DFT results

When the etch step (*O)3SiF + HCl(g) → (*O)2SiClF + *OH (HCl breaking the Si-O back bond) on amorphous SiO2 with a surface F coverage of 4.1 nm⁻² (Si site, starting coordination 1 F (1.56 Å) + 3 O (1.61, 1.62, 1.64 Å), rupture of the 1.64 Å bond, lateral cell area 1.45 nm²) is calculated with r2SCAN+rVV10 (remark: one patch of a glass that a learned potential made; one site of one small amorphous model; the surface is metastable, as it has a lower form), the Si-Cl distance at the transition state (a bond that the reaction forms) is 2.44 Å, the O-H distance at the transition state (a bond that the reaction forms) is 1.07 Å, the scissile Cl–H bond length in the transition structure is 1.72 Å and the scissile Si–O bond length in the transition structure is 1.82 Å.